First-principles data

Within GAM, a neutral H interstitial defect (Hᵢ) in Mg₂Hf₂Ti (I4/mmm) (25-atom simulation cell, with respect to the elemental phases) (remark: doubtful: it includes the strain energy of another functional's geometry) is found to have a defect formation energy of -0.34 eV.